Simulation summary

According to DFT (r2SCAN), Zr substituting for Cu at the (211) twin boundary in θ-CuAl₂ (solute at the Cu site with the most free volume, 1 atom per 0.74 nm²) (remark: not checked against measurements; the solute has traded sites with a host atom; the solute relaxes over 1 Å off that site) has a ΔE_seg from a substitutional site in bulk CuAl₂ (negative = attractive) of -1.99 eV.